Simulation summary

We ran MACE-MPA-0 (machine-learned potential) on Sb2Se (#12) (remark: doubtful: it relaxed to a cell whose proportions differ from the given one's by over 8%) and found that its bulk modulus K is 12 GPa.

When intermetallic Sc4ZrTaCo6 (#139) is calculated with r2SCAN, the bulk modulus K is 123 GPa.